First-principles data

[BLYP] rhombohedral Na2SrGeCl6 (space group R3) (remark: doubtful: it includes the strain energy of another functional's geometry): formation enthalpy = -1.8 eV per atom
[WC] tetragonal Hf-Zr-Mo-Au compound HfZrMoAu (space group P4mm) (remark: doubtful: it includes the strain energy of another functional's geometry): formation enthalpy = -0.4 eV per atom